Compound & Symmetry & System & Theory & Remark & Result & measured \\
\hline
ordered Ba0.5Sr0.5PbSe2 & P2/m & - & TASK & - & m_h* (harmonic average over directions) 0.408 m_0 & - \\
ordered Mo0.75W0.25O3 & Cm & - & GLLB-SC & doubtful & m_h* (harmonic average over directions) 1.892 m_0 & - \\
Ba2Sc2S5 & Ima2 & - & BLYP & - & m_h* (harmonic average over directions) 0.497 m_0 & - \\
As2SSe2 & C2/m & under an applied pressure of 1 GPa & r2SCAN+D3(BJ) & - & m_h* (harmonic average over directions) 0.431 m_0; median energy of optical transitions 2.967 eV & - \\
CB4Cl6O & R3m & under an applied pressure of 0.5 GPa & rev-vdW-DF2 & doubtful & m_h* (harmonic average over directions) 5.435 m_0 & - \\
Pb3SnRb4Br12 & I4/m & - & PBEsol & - & m_h* (harmonic average over directions) 0.189 m_0 & - \\
indium fluoride & R-3c & (0001)-plane biaxial strain: -3%, cell clamped out of plane & PBEsol & doubtful & m_h* (harmonic average over directions) 2.995 m_0 & - \\
ZnCd5STe5 & P3m1 & - & PBEsol & - & m_h* (harmonic average over directions) 0.155 m_0 & - \\
Pt4Zr2HfAs4 & I-42m & - & HLE17 & - & m_h* (harmonic average over directions) 0.367 m_0 & - \\
YNaKCsCl6 & F-43m & - & r²SCAN & doubtful & m_h* (harmonic average over directions) 1.822 m_0 & - \\
Zn2HgSnS4 & I-42m & - & PBEsol & - & m_h* (harmonic average over directions) 1.249 m_0 & - \\
InSc3O6 & R3 & - & WC & doubtful & m_h* (harmonic average over directions) 2.496 m_0 & - \\
ordered Sn0.1Ge0.3Si0.6 & Imm2 & - & optPBE-vdW & doubtful: the gap is so narrow that the bands may be inverted & m_h* (harmonic average over directions) 0.146 m_0 & - \\
HgNaSe & C2/m & +2% strain applied along the [001] axis & PBEsol & - & m_h* (harmonic average over directions) 0.495 m_0; strain energy 0.334 meV/atom; longitudinal stress in uniaxial tension (+) or compression (−) 0.257 GPa & - \\
Cd5Mg2Te7 & R3m & ε_biax = +0.75% in the (0001) plane & r²SCAN & - & m_h* (harmonic average over directions) 0.292 m_0; strain energy 0.730 meV/atom; average of the two in-plane principal stresses (tension taken as positive) 0.531 GPa & - \\
ordered PbMgS0.5Se1.5 & P4mm & (110)-plane biaxial strain: +3%, cell clamped out of plane & PBEsol & - & m_h* (harmonic average over directions) 0.248 m_0; strain energy 16.09 meV/atom; average of the two in-plane principal stresses (tension taken as positive) 3.240 GPa & - \\
V2MnBaK2O8 & P-3m1 & ε_biax = -2% in the (11-20) plane & r²SCAN & doubtful & m_h* (harmonic average over directions) 8.240 m_0 & - \\
C6Br6 & P2_1/c & ε_biax = -0.75% in the (100) plane & N12 & - & m_h* (harmonic average over directions) 2.478 m_0 & - \\
BiAcK2S4 & P2/m & cell parameters taken from K2AcBiSe4 & r²SCAN & doubtful & m_h* (harmonic average over directions) 1.173 m_0 & - \\
Ba4SSe3 & Cmmm & - & TM & - & m_h* (harmonic average over directions) 0.535 m_0 & - \\
orthorhombic barium titanate & - & +4.5% [010]/[100] shear strain & r²SCAN & doubtful & m_h* (harmonic average over directions) 1.276 m_0 & - \\
AlBN2 & P-4m2 & ε_biax = -3% in the (110) plane & GLLB-SC & doubtful & m_h* (harmonic average over directions) 1.129 m_0 & - \\
NaLiSc2S4 & P3m1 & -4.5% biaxial strain in the (0001) plane & r²SCAN & - & m_h* (harmonic average over directions) 0.493 m_0; strain energy 41.05 meV/atom; average of the two in-plane principal stresses (tension taken as positive) -8.048 GPa & - \\
C10H9BrN2O & P-1 & - & rVV10 & - & m_h* (harmonic average over directions) 3.248 m_0; Voigt–Reuss–Hill shear modulus 5.54 GPa; polycrystalline Young's modulus (Hill) 14.74 GPa; ν (Hill average) 0.331 & - \\
CdMnMg2SeTe3 & Pm & - & PBEsol & not the ground state & m_h* (harmonic average over directions) 0.399 m_0; largest single-site spin moment (m_max) 4.116 μB & - \\
TaLuSe4 & P2/c & - & PBEsol & - & m_h* (harmonic average over directions) 0.255 m_0 & - \\
silicon carbide & P3m1 & - & r²SCAN & - & m_h* (harmonic average over directions) 0.547 m_0 & SiC (phase not stated): hole mass = 1 m_e \\
high-pressure clinoenstatite (magnesium metasilicate) & C2/c & +3.6% [001]/[010] shear strain & r²SCAN & doubtful & m_h* (harmonic average over directions) 2.636 m_0 & - \\
TeAsI & C2/m & - & r2SCAN+D3(BJ) & - & m_h* (harmonic average over directions) 1.099 m_0; Voigt–Reuss–Hill shear modulus 9.57 GPa; polycrystalline Young's modulus (Hill) 25.01 GPa; relative energy E_rel (reference: P3m1 structure) 0.03 meV/atom; ν (Hill average) 0.306 & - \\
AgAuAl2S4 & P2221 & - & TASK & doubtful & m_h* (harmonic average over directions) 1.335 m_0 & - \\
Bi4PtNi3Ti3 & Cm & - & BEEF-vdW & doubtful: the gap is so narrow that the bands may be inverted & m_h* (harmonic average over directions) 0.760 m_0 & - \\
C6H7NO3 & P2_1/m & - & LDA & doubtful & m_h* (harmonic average over directions) 2.588 m_0 & - \\